Compound  Case  Theory  Result
polar orthorhombic (Pca21) ZrO2 with Mg on 3.12% of the cation sites and compensating vacancies on 1.56% of the O sites  (111) thin film under -3% biaxial strain, one quasirandom Zr31MgO63 supercell  r2SCAN+rVV10  mean Bader net atomic charge on magnesium 1.77 e; mean Bader net atomic charge on zirconium 2.68 e; mean Bader net atomic charge on oxygen -1.35 e
antipolar Pbca-HfO2 with 3.12% of the host cations replaced by magnesium and 1.56% of the oxygen sites left vacant to compensate  in-plane lattice fixed to the polar phase's (001) plane at -1% biaxial strain, most stable orientation of this phase, one Hf31MgO63 special quasirandom structure  r2SCAN+rVV10  mean Bader net atomic charge on magnesium 1.77 e; mean Bader net atomic charge on hafnium 2.73 e; mean Bader net atomic charge on oxygen -1.37 e
tetragonal (P42/nmc) Hf0.5Zr0.5O2 with Mg on 9.38% of the cation sites and compensating vacancies on 4.69% of the O sites  stress-free, one quasi-random Zr15Hf14Mg3O61 cell  r2SCAN+rVV10  mean Bader net atomic charge on magnesium 1.77 e; mean Bader net atomic charge on hafnium 2.72 e; mean Bader net atomic charge on zirconium 2.69 e; mean Bader net atomic charge on oxygen -1.37 e